DFT results

Crystal; Case; Theory; Remark; Result
one additional Ca atom in an amorphous SiOₓ network with x = 1.5; charge state +1, averaged over cells; HSE06 on r2SCAN geometries; "not checked against measurements; the glass is a bond-switching model; charge or spin leaves the guest in some cells"; effective migration barrier over 10 Å, measured from the lowest site 0.85 eV
gas-phase oxidative addition Rh(acac)(cod) + HCl → RhH(acac)(cod)Cl; acac: acetylacetonate, cod: 1,5-cyclooctadiene; r2SCAN-D4//ωB97X-D3(BJ); "the same calculation in ωB97M-V missed its lab check on transition metals' reaction enthalpies; a species has a lower, rearranged form"; ΔH_rxn at 298 K -16.3 kJ/mol